Computed values

When an O vacancy with added N near the interface of SiO2 on the polar faces of 4H-SiC (0.7 Å into the amorphous SiO2 from interface 2, the C face, (000-1), of 4H-SiC against SiO2) is calculated with r²SCAN (remark: one site in one model; shallow levels aren't counted), the stable charge with the Fermi level at the VBM of 4H-SiC is 1 e and the stable charge with the Fermi level at the CBM of 4H-SiC is -1 e.